Computed values

At the LAK on r2SCAN geometries level, α-Ga2O3 (R-3c) with Mo on 6.25% of the Ga sites (2.6×10²¹ cm⁻³) (periodic array of neutral dopants, at the undoped r2SCAN lattice, no spin-orbit coupling) (remark: not checked against measurements) shows a magnetic moment per dopant of 3 μB, a magnetic moment on Mo of 2.51 μB and a magnetic moment on Mo's neighbors of 0.14 μB. At the TASK on r2SCAN geometries level, AlN (P63mc) with Si on 1.39% of the Al sites (6.7×10²⁰ cm⁻³) (periodic array of neutral dopants, at the undoped r2SCAN lattice, site symmetry m, no spin-orbit coupling) (remark: not checked against measurements; another form is close in energy, and other methods may prefer it) shows a magnetic moment per dopant of 1 μB, a magnetic moment on Si of 0.12 μB and a magnetic moment on Si's neighbors of 0.12 μB. At the HSE06 on r2SCAN geometries level, P63mc AlN containing 1.3×10²¹ cm⁻³ of Sn_Al substitutional defects (2.78% of Al sites) (non-SOC calculation, ordered array of neutral impurities, host at its undoped r2SCAN lattice constants) (remark: not checked against measurements) shows a magnetic moment per dopant of 1 μB, a magnetic moment on Sn of 0.20 μB and a magnetic moment on Sn's neighbors of 0.46 μB. At the TASK on r2SCAN+rVV10 geometries level, As-substituted 2H-MoTe2 (P63/mmc, 1.56% of Te replaced, N_As = 4.1×10²⁰ cm⁻³) (non-SOC calculation, bulk layered phase, ordered array of charge-neutral dopants, undoped lattice constants from r2SCAN+rVV10) (remark: not checked against measurements) shows a magnetic moment per dopant of 0.39 μB, a magnetic moment on As of 0.04 μB and a magnetic moment on As's neighbors of 0.12 μB. According to TASK on r2SCAN+rVV10 geometries, Re-substituted 2H-MoS2 (P63/mmc, 2% of Mo replaced, N_Re = 3.7×10²⁰ cm⁻³) (non-SOC calculation, bulk layered phase, ordered array of charge-neutral dopants, undoped lattice constants from r2SCAN+rVV10) (remark: not checked against measurements; its carriers are neither clearly free nor bound) has a magnetic moment per dopant of 0.33 μB, a magnetic moment on Re of 0.12 μB and a magnetic moment on Re's neighbors of 0.01 μB. At the LAK on r2SCAN geometries level, P63mc GaN containing 2.7×10²¹ cm⁻³ of Hg_Ga substitutional defects (6.25% of Ga sites) (non-SOC calculation, ordered array of neutral impurities, host at its undoped r2SCAN lattice constants) (remark: not checked against measurements) shows a magnetic moment per dopant of 1 μB, a magnetic moment on Hg of 0.10 μB and a magnetic moment on Hg's neighbors of 0.68 μB. At the LAK on r2SCAN geometries level, rutile-phase GeO2 (space group P42/mnm) with 2.08% of the Ge atoms replaced by Ta (7.5×10²⁰ cm⁻³) (non-SOC calculation, ordered array of neutral impurities, host at its undoped r2SCAN lattice constants) (remark: not checked against measurements; dopant states pin the Fermi level, so the carrier count is an estimate) shows a magnetic moment per dopant of 0.93 μB, a magnetic moment on Ta of 0.65 μB and a magnetic moment on Ta's neighbors of -0.05 μB. According to HSE06 on r2SCAN geometries, InAlP2 (P-4m2) with Ge on 12.5% of the Al sites (1.4×10²¹ cm⁻³) (ordered alloy, periodic array of neutral dopants, at the undoped r2SCAN lattice, no spin-orbit coupling) (remark: not checked against measurements) has a magnetic moment per dopant of 0.99 μB, a magnetic moment on Ge of 0.17 μB and a magnetic moment on Ge's neighbors of 0.30 μB. According to TASK on r2SCAN geometries, Zn2SnO4 (P4122) with W replacing 12.5% of the Zn atoms, i.e. 3.1×10²¹ W atoms per cm³ (neutral dopant in a periodic supercell, site coordinated by 6 O, undoped r2SCAN lattice parameters, site symmetry 2, without SOC) (remark: not checked against measurements) has a magnetic moment per dopant of 3.03 μB, a magnetic moment on W of 2.39 μB and a magnetic moment on W's neighbors of 0.04 μB. According to HSE06 on r2SCAN geometries, MgZnO2 (Pmc2₁) with 6.25% Nb substitution for Mg (1.3×10²¹ cm⁻³) (ordered alloy, neutral dopants in a periodic supercell, undoped r2SCAN lattice parameters, without SOC) (remark: not checked against measurements; unreliable, as the coarse k-mesh may polarize the carriers falsely) has a magnetic moment per dopant of 2.08 μB, a magnetic moment on Nb of 1.51 μB and a magnetic moment on Nb's neighbors of 0.09 μB. According to TASK on r2SCAN geometries, AlSb (space group F-43m) doped with S to 1.1×10²¹ cm⁻³ (6.25% substitution of Sb) (neutral dopants in a periodic supercell, lattice constants fixed at the undoped r2SCAN+rVV10 values, without SOC) (remark: not checked against measurements; dopant states pin the Fermi level, so the carrier count is an estimate) has a magnetic moment per dopant of 0.59 μB, a magnetic moment on S of 0.01 μB and a magnetic moment on S's neighbors of 0.10 μB. At the r2SCAN meta-GGA level, Si3Ge in the P-4m2 structure with 2.08% substitution of Si by V (7.5×10²⁰ cm⁻³) (long-range-ordered alloy, q = 0 dopant with periodic images, nearest neighbors 2 Si and 2 Ge, r2SCAN lattice of the undoped host, site point group mm2, no SOC) (remark: not checked against measurements; another form is close in energy, and other methods may prefer it) shows a magnetic moment per dopant of 1.02 μB, a magnetic moment on V of 1.29 μB and a magnetic moment on V's neighbors of -0.17 μB.